Formula & Symmetry & Case & Theory & Remark & Result & lab value \\
\hline
MnCrTi2O6 & R3 & - & DFT-PBEsol & - & density of states within about 0.2 eV of the Fermi energy 0.334 states/eV per atom; degree of spin polarisation around E_F -95.32 %; largest atomic spin magnetic moment 4.152 Bohr magnetons & - \\
MgHg2S2Se & P3m1, #156 & - & PET-OMAD-S (machine-learned potential) & - & lowest zone-center optical phonon frequency (negative if imaginary) 20.44 cm^-1 & - \\
calcium zinc nitride (CaZn2N2) & P-3m1, #164 & - & DFT-PBEsol & without LO-TO splitting & highest-frequency Γ mode without LO–TO splitting 451 cm^-1 & - \\
HgSiN2 & P-6m2, #187 & - & PBE+D3(BJ) & - & density of states within about 0.2 eV of the Fermi energy 0.445 states/eV per atom; mean Fermi speed 4.134 10⁵ m/s & - \\
terbium iridium silicide (TbIrSi2) & Immm, #71 & - & PET-OMat-S (machine-learned potential) & - & bulk modulus K 139 GPa & - \\
intermetallic LiCo4Au2Cd & Pmmm, #47 & - & DFT (LDA) & - & theoretical density 11.81 g/cm³; mean nearest-neighbor separation 2.507 Å; unit cell dimension a 2.652 Å; b-axis lattice constant 5.228 Å; cell parameter along the c axis 7.593 Å; average nearest-neighbor distance at the 12-coordinate Co site 2.651 Å & - \\
intermetallic Fe7Pd & Cmmm, #65 & under uniaxial strain of +2% in the [100] direction & EAM (force field) & - & cell volume per atom 12.2 Å3/atom & - \\
GeZrN2 & P-6m2 & - & WC & doubtful & density of states within about 0.2 eV of the Fermi energy 0.275 states/eV per atom & - \\
hexagonal cadmium selenide & - & - & DFT (LDA) & - & enthalpy of formation -0.53 eV/atom & formation enthalpy = -136.4 kJ/mol, or -0.7068 eV/atom (α, 298.15 K, emf) \\
lutetium bismuth titanium oxide (LuBiTi2O6) & P4/mmm, #123 & - & MACE-MPA-0 (machine-learned potential) & - & cell volume per atom 11.9 Å3/atom & - \\
Fe5CoNi2B8 & Pm & +2% uniaxial strain along [100] & rSCAN & - & calculated VBM–CBM gap 0.00 eV & - \\
GeSn5N8 & Pm & - & DFT-PBE & - & theoretical density 5.690 g/cm³; mean nearest-neighbor separation 1.998 Å; unit cell dimension a 8.697 Å; b-axis lattice constant 3.408 Å; cell parameter along the c axis 8.802 Å; conventional unit cell angle β 119.5 degrees & - \\
scandium indium aluminum oxide (ScIn2AlO6) & Cm, #8 & under uniaxial strain of +0.5% in the [100] direction & DFT-PBE & - & cell volume per atom 13.1 Å3/atom & - \\
Se (selenium) & P3_121, #152 & - & HSE06@PBE & - & calculated VBM–CBM gap 1.01 eV & band gap = 1.74 eV \\
AlN (aluminum nitride) & - & ε_biax = -1% in the (10-10) plane & DFT-PBE & - & static dielectric constant 8.6 & unstrained AlN (P63mc): static permittivity = 8.8 (at 10 GHz) \\
Sr3Te2O9 & R-3c, #167 & - & DFT (r2SCAN) & - & calculated VBM–CBM gap 3.04 eV & - \\
Na3LiBrCl3 & Ima2 & - & SevenNet-l3i5+D3(BJ) (machine-learned potential) & - & enthalpy of formation -1.82 eV/atom & - \\
NaMgBO3 & C2/c, #15 & under uniaxial strain of +0.5% in the [100] direction & DFT-PBEsol & - & average electron effective mass 0.46 m_e & - \\
TiGeO4 & F-43m, #216 & 1.5 GPa & MACE-MPA-0+D3(BJ) (machine-learned potential) & without LO-TO splitting & highest-frequency Γ mode without LO–TO splitting 970 cm^-1 & - \\
tetragonal WO3 & P4/ncc & - & PBE0 & - & calculated minimum direct energy gap 3.035 eV & WO3 (P21/c): smallest direct gap = 3.5 eV (direct optical gap, photoelectrochemical) \\
intermetallic RhCo & R-3m, #166 & 8 GPa & DFT (r2SCAN) & - & magnetic moment per atom 1.36 Bohr magnetons per atom & - \\
ScGaBiAlO6 & R3, #146 & - & DFT-PBE & - & enthalpy of formation -2.29 eV/atom & - \\
InGaPAs & R3m & +2% biaxial strain in the (0001) plane & DFT-PBE & - & E_strain 7.699 meV atom⁻¹; average in-plane normal stress (+ tensile, − compressive) 2.447 GPa & - \\
Cd2SeS & Pmn21 & +1% biaxial strain in the (001) plane & DFT (r2SCAN) & - & hole effective mass (harmonic mean over directions) 0.296 m_e; E_strain 0.724 meV atom⁻¹; average in-plane normal stress (+ tensile, − compressive) 0.430 GPa & - \\
hafnium niobium selenide (Hf3Nb2Se10) & I4/mmm, #139 & - & DFT-PBEsol & - & density of states within about 0.4 eV of the Fermi energy 0.778 states/eV per atom & - \\
ordered Hf0.5Zr0.5O2 & P-4m2, #115 & ε_biax = +2.4% in the (001) plane & MACE-MPA-0+D3(BJ) (machine-learned potential) & - & lowest zone-center optical phonon frequency (negative if imaginary) -55.89 cm^-1 & - \\
Li3Bi2PS6 & P-3m1, #164 & - & DFT (LDA) & doubtful & hole effective mass (harmonic mean over directions) 2.136 m_e & - \\
intermetallic Fe4Pt3Pd & Cmmm, #65 & ε_biax = +0.5% in the (010) plane & DFT-PBE & - & density of states within about 0.2 eV of the Fermi energy 0.669 states/eV per atom; degree of spin polarisation around E_F -46.21 %; largest atomic spin magnetic moment 2.954 Bohr magnetons; E_strain 0.758 meV atom⁻¹; average in-plane normal stress (+ tensile, − compressive) 1.980 GPa & - \\
natisite-type Li2TiGeO5 & - & 5 GPa & DFT (LDA) & - & hole effective mass (harmonic mean over directions) 1.398 m_e & - \\
indium gallium aluminum phosphide (In3Ga2AlP6) & C2, #5 & - & DFT-PBEsol & - & average electron effective mass 0.11 m_e & - \\
ZrSiC2 & P3m1 & - & PET-MAD-S 1.6 (machine-learned potential) & - & lowest zone-center optical phonon frequency (negative if imaginary) 78.49 cm^-1 & - \\
titanium tantalum niobium oxide (TiTa2NbO8) & Immm, #71 & under uniaxial strain of +1% in the [100] direction & DFT-PBEsol & - & calculated VBM–CBM gap 0.00 eV & - \\